Simulation summary

With r2SCAN, we obtain for cubic Sr₂TiGeO₆ (space group #225) (remark: without LO-TO splitting) a highest zone-center phonon of 827 cm-1. Calculations on tetragonal Cs₂SeF₂Cl₄ (space group #139) (+2.25% uniaxial deformation along [110], cell otherwise fixed) with HSE06 (remark: without LO-TO splitting) yield a highest zone-center phonon of 473 cm-1. Calculations on trigonal CdHgZn₂Se₄ (space group #156) (under +6.75% shear between [11-20] and [1-100]) with HSE06 (remark: without LO-TO splitting) yield a highest zone-center phonon of 225 cm-1. Calculations on orthorhombic In₂AlP₃ (space group #36) with r2SCAN (remark: without LO-TO splitting) yield a highest zone-center phonon of 426 cm-1. Calculations on monoclinic Y₂SnSe₄ (space group #12) with PBEsol (remark: without LO-TO splitting) yield a highest zone-center phonon of 207 cm-1. Calculations on FrCs3Br4 (space group Cmmm) with PET-MAD-S 1.6 (machine-learned potential) (remark: without LO-TO splitting) yield a highest zone-center phonon of 72 cm-1. Calculations on tetragonal CrFe₂Pd₂ (space group #139) with r2SCAN (remark: doubtful; without LO-TO splitting) yield a highest zone-center phonon of 252 cm-1. Calculations on Bi12SnO20 (space group I23) with HISS (remark: without LO-TO splitting) yield a highest zone-center phonon of 690 cm-1. Calculations on ZrMoN (space group P4/nmm) with r2SCAN (remark: without LO-TO splitting) yield a highest zone-center phonon of 554 cm-1. With r2SCAN, we obtain for cubic BaSrGe (space group #216) (using the BaSrSi cell parameters) (remark: without LO-TO splitting) a highest zone-center phonon of 117 cm-1. Calculations on tetragonal NbAu₂ (space group #139) with MACE-MPA-0 (machine-learned potential) (remark: without LO-TO splitting) yield a highest zone-center phonon of 172 cm-1. With HSE06, we obtain for CoPd3 (space group P4/mmm) (+1% biaxial strain in the (001) plane) (remark: without LO-TO splitting) a highest zone-center phonon of 238 cm-1.